formula  symmetry  system  theory  remark  result
(001)-oriented InSeO₃F surface  P-1  d_slab = 13.0 Å  HSE06  -  calculated energy gap 4.6 eV
WC-type niobium mononitride  P-6m2  substitutional Pd impurity at the Nb site, 1-in-18 replacement  HSE06  -  near-Fermi-level density of states (DOS, window half-width ≈ 0.4 eV) 0.098 states/eV per atom
TiSnS₄  P3m1  -  r2SCAN+D3(BJ)  -  a 3.544 angstrom; unit cell dimension c 23.47 angstrom
MgTaZnSn  P-1  -  PET-MAD-S 1.6 (machine-learned potential)  -  arithmetic mean of the Voigt and Reuss shear moduli 44.82 GPa; Hill Young's modulus E_H 117.3 GPa; Poisson's ratio ν_H in the Hill approximation 0.308; longitudinal sound speed in the polycrystalline material 4.264 km s⁻¹; transverse elastic wave velocity in the polycrystal 2.245 km s⁻¹; elastic Debye temperature θ_D 284.2 K
magnesium germanide  P31m  neutral interstitial H atom, 27-atom supercell, Ge-rich conditions  PBEsol  -  formation energy E_f 0.3 eV
aluminium vanadate  P2/c  neutral O vacancy (next to 1 Al and 2 V), simulation box of 24 atoms  PBEsol  -  M_tot per cell 2 μ_B; max. atomic spin moment m_s 0.521 μ_B
(100)-oriented Mg₂Y₂Cu surface  Ibam  d_slab = 12.7 Å  HSE12  -  near-Fermi-level density of states (DOS, window half-width ≈ 0.2 eV) 0.640 states/eV per atom
stannite Cu₂HgGeS₄  I-42m  -  HSE12  -  energy at which optical absorption first reaches 10 per micrometre 2.475 eV; reflectance R at λ = 589 nm 26.18 %; index of refraction at 589 nm 3.054; k (589 nm) 0.336; index of refraction at 193 nm 2.275; k (193 nm) 1.435
Y3IrNi2Al3  P-62m  (10-10) surface, 6.0 Å film  HSE06  -  calculated energy gap 0.0 eV
MgZrPd₂  Fm-3m  -  rVV10  -  near-Fermi-level density of states (DOS, window half-width ≈ 0.2 eV) 0.666 states/eV per atom; mean carrier speed at the Fermi energy 4.985 10⁵ m/s
BaCd  -  (110)-oriented film, thickness of about 9 Å, with substitution of the outermost Ba by Ca  HSE06  -  near-Fermi-level density of states (DOS, window half-width ≈ 0.2 eV) 0.616 states/eV per atom
HCuOF  P2₁/c  -  r²SCAN  doubtful  calculated widest gap in the density of states around E_F 1.851 eV
Zr₂PtNi₂  P4/mbm  substitutional Pd impurity at the Pt site, 1-in-6 replacement  LDA  doubtful: it includes the strain energy of another functional's geometry  ΔE_sub 0.7 eV
Li₃BaTa₄O₁₂  Im-3  neutral Ta-on-Li antisite, simulation box of 40 atoms  HSE06  -  near-Fermi-level density of states (DOS, window half-width ≈ 0.4 eV) 0.219 states/eV per atom
(10-11)-oriented D019 Ti₃Sn surface  P6₃/mmc  d_slab = 3.4 Å  HSE06  -  calculated energy gap 0.0 eV
two-layer pseudowollastonite (calcium metasilicate)  C2/c  substitutional Sn impurity at the Si site (site 1 of 2), 1-in-6 replacement  RS-DDH  -  calculated widest gap in the density of states around E_F 6.938 eV; calculated gap between the highest occupied and lowest unoccupied levels 6.938 eV
CdVO3  Pnma  -  r2SCAN+D3(BJ)  -  max. atomic spin moment m_s 0.774 μ_B
Pt₂Cu₅  C2/c  -  MEAM (force field)  -  average volume per atom 13 Å³/atom
Ta₃W₂Fe  P4/mmm  neutral W vacancy, simulation box of 24 atoms  MS-B86bl  -  near-Fermi-level density of states (DOS, window half-width ≈ 0.4 eV) 0.764 states/eV per atom; spin polarisation of the electronic states near the Fermi level 12.21 %; M_tot per cell 2.854 μ_B; max. atomic spin moment m_s 1.415 μ_B
(001)-oriented PtPd₈ surface  I4/mmm  d_slab = 5.8 Å  HSE06  doubtful: it includes the strain energy of another functional's geometry  surface energy γ 1.6 J m-2
ordered WS₀.₅Se₁.₅  Pmm2  neutral S vacancy, simulation box of 24 atoms  r2SCAN+D3(BJ)  -  average outward displacement of the defect's nearest neighbors -0.044 angstrom; largest host-atom relaxation distance 0.070 angstrom
(001)-oriented Au₅Cu₆Zn surface  Immm  d_slab = 17.7 Å  HSE06  -  work function φ 4.7 eV
Sb4SiSe2S6  R3m  -  MN15-L  -  median optical transition energy 4.163 eV
Mg₂Hg₂TeSe₃  Pm  -  HSE12s  -  calculated energy gap 1.4 eV